Computed values

r²SCAN+rVV10 predicts that polar orthorhombic (Pca21) Hf0.5Zr0.5O2 ((011) film at +2% biaxial strain, one quasi-random Hf16Zr16O64 cell, single domain, axis 1 the long one and 3 along the polarization as counted from fluorite) (remark: not checked against measurements) has a C11 of 289 GPa, a C22 of 368 GPa, a C33 of 368 GPa, a C23 of 112 GPa, a C13 of 72 GPa and a C12 of 103 GPa.
GGA-PBEsol predicts that wurtzite GaN with Sr on 25% of the cation sites and Hf on 25% of the cation sites (stress-free, one quasi-random Ga24Sr12Hf12N48 cell, single domain) (remark: not checked against measurements) has a C11 of 185 GPa, a C12 of 113 GPa, a C13 of 93 GPa, a C33 of 154 GPa and a C44 of 52 GPa.
LDA predicts that Pca2_1 ZrO2:(Al,Ce) with 6.25% Al and 3.12% Ce on the cation sublattice and 1.56% charge-compensating V_O on the O sublattice (zero stress, single Zr29Al2CeO63 SQS, single domain, axis 1 ∥ long axis, axis 3 ∥ P (fluorite reference)) (remark: not checked against measurements) has a C11 of 355 GPa, a C22 of 382 GPa, a C33 of 367 GPa, a C23 of 133 GPa, a C13 of 126 GPa and a C12 of 151 GPa.
r²SCAN+rVV10 predicts that wurtzite ZnO with Hf on 4.17% of the cation sites and compensating vacancies on 4.17% of the cation sites (stress-free, one quasi-random Zn44Hf2O48 cell, single domain) (remark: not checked against measurements) has a C11 of 185 GPa, a C12 of 117 GPa, a C13 of 103 GPa, a C33 of 166 GPa and a C44 of 34 GPa.
r²SCAN+rVV10 predicts that Al- and W-codoped o-ZrO2 (Pca2₁), Al at 6.25% and W at 3.12% of the cation sublattice (zero stress, single Zr29Al2WO64 SQS, single domain, axis 1 ∥ long axis, axis 3 ∥ P (fluorite reference)) (remark: not checked against measurements) has a C11 of 293 GPa, a C22 of 365 GPa, a C33 of 371 GPa, a C23 of 121 GPa, a C13 of 85 GPa and a C12 of 112 GPa.
r²SCAN+rVV10 gives wurtzite GaN with 4.17% Mg on the cation sublattice and 4.17% O on the anion sublattice (unstressed single-domain crystal, disorder represented by a single Ga46Mg2N46O2 quasirandom cell) (remark: not checked against measurements) a C11 of 352 GPa, a C12 of 135 GPa, a C13 of 99 GPa, a C33 of 384 GPa and a C44 of 93 GPa.
r²SCAN+rVV10 gives polar orthorhombic HfO2 (space group 29) with cation-site Mg at 3.12% and compensating O vacancies on 1.56% of the O sublattice ((001) thin film under -1% epitaxial strain, equal biaxial, one Hf31MgO63 SQS supercell, single-domain, Cartesian 1 along the longest lattice vector of the polar cell, 3 along +P with fluorite as the zero of polarization) (remark: not checked against measurements) a C11 of 431 GPa, a C22 of 411 GPa, a C33 of 421 GPa, a C23 of 143 GPa, a C13 of 132 GPa and a C12 of 178 GPa.
r²SCAN gives wurtzite GaN with 8.33% In on the cation sublattice (film orientation (0001), +3% biaxial strain, single quasi-random Ga44In4N48 supercell, mono-domain) (remark: not checked against measurements) a C11 of 293 GPa, a C12 of 86 GPa, a C13 of 84 GPa, a C33 of 319 GPa and a C44 of 96 GPa.
GGA-PBEsol gives polar orthorhombic (Pca21) ZrO2 with La on 6.25% of the cation sites and Ta on 6.25% of the cation sites (stress-free, one quasi-random Zr28La2Ta2O64 cell, single domain, axis 1 the long one and 3 along the polarization as counted from fluorite) (remark: not checked against measurements) a C11 of 335 GPa, a C22 of 364 GPa, a C33 of 344 GPa, a C23 of 127 GPa, a C13 of 107 GPa and a C12 of 139 GPa.
LDA predicts that wurtzite Al0.67Sc0.33N with 2.08% B on the cation sublattice (unstressed single-domain crystal, disorder represented by a single Al31Sc16BN48 quasirandom cell) (remark: not checked against measurements) has a C11 of 305 GPa, a C12 of 157 GPa, a C13 of 141 GPa, a C33 of 188 GPa and a C44 of 103 GPa.
r²SCAN+rVV10 gives polar orthorhombic ZrO2 (space group 29) with cation-site Sr at 3.12% and compensating O vacancies on 1.56% of the O sublattice ((001) thin film under -2% epitaxial strain, equal biaxial, one Zr31SrO63 SQS supercell, single-domain, Cartesian 1 along the longest lattice vector of the polar cell, 3 along +P with fluorite as the zero of polarization) (remark: not checked against measurements) a C11 of 421 GPa, a C22 of 361 GPa, a C33 of 384 GPa, a C23 of 135 GPa, a C13 of 133 GPa and a C12 of 186 GPa.
HSE06 gives tin-doped wurtzite ZnO (4.17% of the cation sites) with 4.17% compensating cation vacancies (unstressed single-domain crystal, disorder represented by a single Zn44Sn2O48 quasirandom cell) (remark: not checked against measurements) a C11 of 187 GPa, a C12 of 106 GPa, a C13 of 84 GPa, a C33 of 143 GPa and a C44 of 41 GPa.
r²SCAN gives silicon-doped wurtzite AlN (6.25% of the cation sites) with 2.08% compensating cation vacancies (film orientation (0001), -2% biaxial strain, single quasi-random Al44Si3N48 supercell, mono-domain) (remark: not checked against measurements) a C11 of 435 GPa, a C12 of 164 GPa, a C13 of 105 GPa, a C33 of 430 GPa and a C44 of 112 GPa.
r²SCAN gives wz-AlN:Zn,Ti with 8.33% Zn and 8.33% Ti as percentages of all cation sites (film orientation (0001), 0% biaxial strain, single quasi-random Al40Zn4Ti4N48 supercell, mono-domain) (remark: not checked against measurements) a C11 of 372 GPa, a C12 of 142 GPa, a C13 of 114 GPa, a C33 of 331 GPa and a C44 of 110 GPa.
GGA-PBEsol gives polar orthorhombic HfO2 (space group 29) with cation-site Lu at 18.8% and compensating O vacancies on 4.69% of the O sublattice (zero stress, single Hf26Lu6O61 SQS, single domain, axis 1 ∥ long axis, axis 3 ∥ P (fluorite reference)) (remark: not checked against measurements; the polar phase is strongly distorted; a more distorted form of the stress-free polar phase is lower) a C11 of 322 GPa, a C22 of 397 GPa, a C33 of 388 GPa, a C23 of 133 GPa, a C13 of 103 GPa and a C12 of 130 GPa.
HSE06 predicts that wurtzite Ga0.75Sc0.25N with Al on 50% of the cation sites (stress-free, one quasi-random Al24Sc12Ga12N48 cell, single domain) (remark: not checked against measurements) has a C11 of 325 GPa, a C12 of 146 GPa, a C13 of 125 GPa, a C33 of 258 GPa and a C44 of 98 GPa.